Computed values

compound	case	method	remark	result
elementary reaction cyclo[CH₂CH₂CH₂CH₂CH₂CH₂CH₂CH₂]_ads → cyclo[CH₂CH₂CH₂CH₂CH₂CH₂CH₂CH]_ads + H_ads over Al/Cu-terminated eta2-CuAl(001) (axis setting b < c < a)	-	harmonic transition-state theory on RPBE//rev-vdW-DF2	the reactant is unbound in this method, so this means little	base-10 logarithm of the forward reaction rate constant in s⁻¹ at 200 °C -3.3; base-10 logarithm of the forward reaction rate constant in s⁻¹ at 300 °C -0.6; base-10 logarithm of the forward reaction rate constant in s⁻¹ at 400 °C 1.3
the reaction MoO2(acac)2* → MoO(acac)2* + O* on Mo(321) precovered with 5.4 CO per nm²	1.67 nm² cell, acac: acetylacetonate	harmonic transition-state theory on optB88-vdW//rev-vdW-DF2	the same calculation in rev-vdW-DF2 missed its lab check on clean surfaces' barriers; the surface itself rearranges; the layer rearranges into a higher form than its reference, and a lower one may exist; may be too fast, as any rise to the separated fragments isn't counted	base-10 logarithm of the forward reaction rate constant in s⁻¹ at 200 °C 8.1; base-10 logarithm of the forward reaction rate constant in s⁻¹ at 300 °C 9.1; base-10 logarithm of the forward reaction rate constant in s⁻¹ at 400 °C 9.8; common logarithm of the reaction probability per surface collision from the gas phase at 300 °C, layer blocking not included 0.0